Calculated properties

Crystal  Space group  Method  Remark  Energy relative to the composition-weighted average of Sr3P2 and Sr3As2 in their P-3m1 forms [meV per atom]
monoclinic As3PSr6  #8  HSE  doubtful: it includes the strain energy of another functional's geometry  1.916